Q: What does r2SCAN+rVV10 give for SiMe3(OH) adsorbed on hydroxylated anatase TiO2(001), with 4.7 terminal OH per nm² (non-dissociative adsorption, θ = 0.78 nm⁻²) (remark: the real surface's reconstruction is left out)?
A: The shortest H-bond distance r(H···O), surface-donated is 1.54 Å, the largest change in O-H bond length on adsorption is 0.021 Å and the largest change in Si-O bond length on adsorption is 0.017 Å.

Task: estimate the r2SCAN+rVV10 result for ClF3 on F- and NH-terminated β-Si3N4(0001) (6.0 and 6.0 per nm², respectively) (non-dissociative adsorption, θ = 0.67 nm⁻²).
Answer: length of the shortest N-H···F H-bond, measured from the surface H atom to the acceptor 2.16 Å and largest change in Cl-F bond length on adsorption 0.049 Å

Task: estimate the r2SCAN+rVV10 result for EtCOOH adsorbed on amorphous SiO2 with 2.1 OSiMe3 and 2.1 OH per nm² (non-dissociative adsorption, θ = 0.69 nm⁻²) (remark: distant slab atoms move, so it may depend on the cell's size; one small patch, and a learned potential made the glass; the surface is metastable, as it has a lower form; at best metastable, as a reacted form is lower in r2SCAN+rVV10).
Answer: shortest H-bond distance r(H···O), surface-donated 1.77 Å, largest change in C-O bond length on adsorption -0.028 Å and largest change in O-H bond length on adsorption 0.014 Å

Task: estimate the r2SCAN+rVV10 result for Si(nPr)(OMe)3 adsorbed on 4H-SiC(0001), with one OH on each top Si atom (non-dissociative adsorption, θ = 0.56 nm⁻²) (remark: an idealized termination).
Answer: shortest H-bond distance r(H···O), surface-donated 1.91 Å and largest change in Si-O bond length on adsorption 0.010 Å

Task: estimate the r2SCAN+rVV10 result for EtNH2 adsorbed on TiN(111), with a full layer of NH in the places of the next N (non-dissociative adsorption, θ = 1.08 nm⁻²) (remark: an idealized termination).
Answer: shortest H-bond distance r(H···N), surface-donated 2.33 Å

Q: What does r2SCAN+rVV10 give for pyridine adsorbed on Ge(100)-(2×1), with one OH and one H on each dimer, and every OH on the same side of the row (non-dissociative adsorption, θ = 0.78 nm⁻²)?
A: The length of the shortest O-H···N H-bond, measured from the surface H atom to the acceptor is 1.73 Å.

Q: What does r2SCAN+rVV10 give for SiMe3(NH2) adsorbed on hydroxylated α-Al2O3(0001), with 15.3 bridging OH per nm² (coverage 0.73 per nm², intact)?
A: The shortest N-H···O hydrogen bond length, from adsorbate H to acceptor O is 1.90 Å, the largest change in N-H bond length on adsorption is 0.016 Å and the largest change in Si-N bond length on adsorption is 0.012 Å.

Task: estimate the r2SCAN+rVV10 result for H2S adsorbed on Si(100)-(2×1), with one NH2 and one H on each dimer, and every NH2 on the same side of the row (coverage 0.85 per nm², intact).
Answer: shortest S-H···N hydrogen bond length, from adsorbate H to acceptor N 2.03 Å and largest change in S-H bond length on adsorption 0.028 Å